With HSE06 ΔSCF on r²SCAN+rVV10 geometries, we obtain for a surface Ga atom (bonded to 4 O, and to O of the adsorbate; 2.3 Å below the adsorbate-free surface's top heavy atom) beside intact adsorbed MeOH on amorphous InGaZnO4 with 6.9 OH per nm² (coverage 0.86 per nm²) (remark: its lab check passed, but had no case like this; one small patch, and a learned potential made the glass; the surface is metastable, as it has a lower form; its calibration, in a metal, may not carry over; at best metastable, as a reacted form is lower) a core-level Ga 2p3/2 binding energy (from the vacuum level of the adsorbate-free surface, calibrated to one measured line) of 1122.43 eV.